First-principles data

Crystal, Symmetry, Method, Remark, Mean magnitude of the group velocity on the Fermi surface [10⁵ m/s]
Mg2PdAg, P4/mmm, SCAN+rVV10, doubtful, 9.432